Simulation summary

formula	symmetry	theory	remark	ΔE_f [eV/atom]
AuGaTe2	I-42d, no. 122	optB88-vdW	-	-0.16
Cs2Au2Se3S	Amm2, no. 38	optB88-vdW	doubtful: it includes the strain energy of another functional's geometry	-0.66